Q: What does binary-encounter-Bethe (BEB) theory on G0W0 levels//ωB97X-D3(BJ) give for gaseous CH2FBr (name: bromofluoromethane) (remark: not checked against measurements)?
A: The electron energy at the peak of the ionization cross section is 78 eV.

Task: estimate the binary-encounter-Bethe (BEB) theory on G0W0 levels//ωB97X-D3(BJ) result for gaseous SiPhCl3 (name: trichloro(phenyl)silane) (remark: not checked against measurements).
Answer: electron energy at the peak of the ionization cross section 70 eV